Computed values

Within BEEF-vdW on rescaled rev-vdW-DF2 geometries, Zr in place of one Pt atom 2.3 Å below the Pt(111) surface (remark: the same calculation in rev-vdW-DF2 missed its lab check on pure metals) is found to have a substitution energy E_sub (Zr on the Pt site, elemental solid reference states) of -4.75 eV and an E_segr from a like site at 4.6 Å depth to this site (negative if exothermic) of -0.43 eV.
Within r2SCAN, interstitial N in monoclinic ZrO2 in P21/c (net spin 0 μB at charge -1 and 1 μB at charge -2) (remark: a lower electronic state was found; one charge is never the lowest (negative U); one vibration describes it poorly; the host also self-traps holes; from an extrapolated curve; such barriers missed their lab check, and real ones can be far lower) is found to have a Marcus barrier for hole capture in charge state -2 of 0.06 eV.
The etch step (*N)2(*NH)SiH + HF(g) + HF(g) → (*N)(*NH)SiHF + *NH + HF(g) (HF breaking the Si-N back bond (to *N), with a second HF as the proton's relay) on β-Si3N4(0001) at 6.0 Si-H/nm² plus 6.0 NH/nm² (in-plane cell area of 1.50 nm²) was studied in r2SCAN+rVV10 (remark: this method missed its lab check on barriers; a better way to the gas may need less), where its overall activation energy (maximum energy rise from any state to any later state, desorption included) equals 0.96 eV.
Within harmonic transition-state theory on RPBE//rev-vdW-DF2, the reaction AlH(CH3)2* → AlH(CH3)* + CH3* on Al/Cu-terminated η2-CuAl(001) (axes b < c < a) (remark: no saddle was found on the path) is found to have a base-10 logarithm of the forward reaction rate constant in s⁻¹ at 200 °C of 13.0, a base-10 logarithm of the forward reaction rate constant in s⁻¹ at 300 °C of 13.1, a base-10 logarithm of the forward reaction rate constant in s⁻¹ at 400 °C of 13.1, a 300 °C reverse rate constant per site at unit coverages, log10(k/s⁻¹) of 8.2 and a log10 of the fraction of gas-phase collisions with the surface that lead to reaction at 300 °C of 0.0.
A Ga atom (bonded to 4 O; 3.98 Å from the defect) (the higher in coupling of 2 such) at an O vacancy (charge 0; the missing O was bonded to 1 In and 2 Ga; nearest metals Ga at 1.5 Å, Ga at 1.7 Å, In at 2.3 Å, In at 3.5 Å and In at 3.6 Å) in amorphous In-Ga mixed oxide with a molar In-to-Ga ratio of 1:1 was studied in HSE06 on r2SCAN geometries (remark: such values missed their lab check; a learned potential made the glass), where its C_Q(⁷¹Ga) equals 22.1 MHz.
The (V(N) + Sc(Al)) complex in wurtzite AlN (charge +2, spin 1/2, about Cs symmetry, nucleus: Sc with 3 N at 2.01 to 2.06 Å, part of the defect and with the most spin) was studied in PBEsol on HSE06 geometries (remark: transition-metal guests' couplings missed their lab check), where its isotropic ⁴⁵Sc hyperfine coupling constant A_iso equals 176 MHz and its anisotropic hyperfine constant b of ⁴⁵Sc (A∥ = a + 2b) equals 24.0 MHz.
Within r2SCAN ΔSCF on r2SCAN+rVV10 geometries, a Cl atom (in BCl2; bonded to B, and to Ga of the surface) of reacted BCl3 (split into BCl2 (on Ga and O) and Cl (on Ga)) on bare β-Ga2O3(010) (coverage 0.73 per nm²) (remark: not checked against measurements; the surface is metastable, as it has a lower form; other products may be lower) is found to have a Cl 2p3/2 binding energy minus that of Cl bonded to B in gaseous BCl3 of -1.09 eV, an initial-state contribution to the Cl 2p3/2 core-level shift relative to Cl bonded to B in gas-phase BCl3 of 0.59 eV and a final-state contribution to the Cl 2p3/2 core-level shift relative to Cl bonded to B in gas-phase BCl3 of -1.68 eV.
the reaction Al(C2H5)3* + RuCl4* → Al(C2H5)3Cl* + RuCl3* on the Al/Ru-terminated RuAl(110) surface was studied in r2SCAN+rVV10//rev-vdW-DF2 (remark: this method puts whole depositions too far uphill; a bond is so stretched that an adsorbate may be little more than its pieces; the slab's lower magnetic state isn't used), where its reaction energy with each species adsorbed separately equals 1.34 eV.